First-principles data

Within DFT (r2SCAN), Pd3InSn2Sb6 (R-3) is found to have a heat of formation of -0.21 eV/atom.

intermetallic V₅Mn₃ (P4/mmm) was studied in DFT-PBEsol, where its heat of formation equals -0.28 eV/atom.

Within LAK, intermetallic TiNi₂Pt (P4/mmm) (remark: doubtful: it includes the strain energy of another functional's geometry) is found to have a heat of formation of -0.60 eV/atom.

Within DFT (r2SCAN), the barium strontium gold silicide BaSrAu₂Si₂ (P-6m2) is found to have a heat of formation of -0.69 eV/atom.

Within r²SCAN+D3(BJ)-ATM, Ti₃N₂O (C2/m) is found to have a heat of formation of -2.27 eV/atom.

the hafnium titanium vanadium selenide HfTiVSe₆ (P3m1) was studied in r²SCAN+D3(BJ), where its heat of formation equals -1.20 eV/atom.

Mg₃SiS₂F₆ (P-3m1) was studied in rev-vdW-DF2, where its heat of formation equals -2.59 eV/atom.

Within MACE-MPA-0 (machine-learned potential), Mn₂SeTe (P3m1) (remark: not the ground state) is found to have a heat of formation of -0.27 eV/atom.

intermetallic LaGdNi₄Ga₂ (P-6m2) was studied in DFT-PBEsol, where its heat of formation equals -0.53 eV/atom.

Sc4O (Cmce) was studied in TM, where its heat of formation equals -1.20 eV/atom.

FeGeOS (P4/nmm) was studied in rev-vdW-DF2, where its heat of formation equals -0.62 eV/atom.

In3BAs4 (Imm2) was studied in PET-MAD-S 1.6 (machine-learned potential), where its heat of formation equals 0.11 eV/atom.